La2FeCoO6 (R-3) by BLYP → net magnetization 0.5 μB per atom
Ga$_2$MgGeO$_6$ (R$\bar{3}$, #148) by HSE06+BSE → optical reflectivity at a wavelength of 589 nm 10.44 %, index of refraction n for 589 nm light 1.955
Be5Fe (F-43m), +3% uniaxial strain along [001] by PBEsol → electronic density of states near the Fermi level (within about 0.2 eV) 0.545 states/eV per atom, spin polarization ratio near the Fermi energy -58.95 %, maximum local spin moment 1.319 μ_B, MAE (positive for easy axis) 0.013 meV/atom, E$_{MCA}$/V (easy axis positive) 0.247 MJ/m³, orbital moment m$_{orb}$ of the most strongly magnetic element 0.107 μ_B
GaCoGe (P4/nmm, #129), (001) in-plane biaxial strain of +1.2% by LDA (remark: doubtful: the smearing may have much effect on the result) → maximum local spin moment 0.001 μ_B
C$_{11}$H$_{12}$FIN$_4$O$_3$ (P1, #1), P = 1 GPa by r2SCAN+D3(BJ) → wavenumber of the lowest-lying optical phonon at the Brillouin zone centre (negative if imaginary) 49.55 cm⁻¹
CuBS2 (I-42d), -0.8% biaxial strain in the (100) plane by PBEsol → volume per atom 14 Å3/atom
In2Si2O7 (P21/c), on the lattice of Y2Si2O7 by DD-r2SCANH → calculated smallest direct gap 5.277 eV
YLuCl2Br4 (C2) by rev-vdW-DF2 → volume per atom 32 Å3/atom